Σ13(320) symmetric tilt grain boundary about the [001] axis in fcc copper / RPBE (remark: the same calculation in r2SCAN missed its lab check) / EGB 0.687 J/m2
Σ67 (776)[1-10] symmetric tilt grain boundary in bcc W / r2SCAN (remark: this method missed its lab check) / EGB 2.722 J/m2 / interfacial excess volume per unit area 0.33 Å
Σ93 (825)[11-2] symmetric tilt grain boundary in fcc Rh / RPBE (remark: the same calculation in r2SCAN missed its lab check) / EGB 1.403 J/m2